DFT results

Ge₃In₄PbTe₄ [Pm] | r²SCAN+rVV10 | mean atomic volume: 32.7 Å³/atom
In4P3Bi [I-42m] | SOGGA11 | mean atomic volume: 28.9 Å³/atom
IrNb₅ [Cmmm] | DFT-PBEsol | mean atomic volume: 16.7 Å³/atom
PdNiInSn [P4mm], -3.6% uniaxial strain along [001] | vdW-DF2 | mean atomic volume: 21.0 Å³/atom